amorphous SiO2 with 4.1 OH/nm², band of the O-H stretch of hydrogen-bonded OH bonded to Ru and Si (one mode per cell) at the reacting site before the step O-H* + O-Ru(EtCp)* → (O)2Ru* + EtCpH (earlier: Ru(EtCp)(dmpd) binds at O-H and loses dmpd as Hdmpd; dmpd = 2,4-dimethylpentadienyl), 1.5 nm² cell by DFT (PBEsol) (remark: one small patch, and a learned potential made the glass) => average length of the stretching bonds 1.001 Å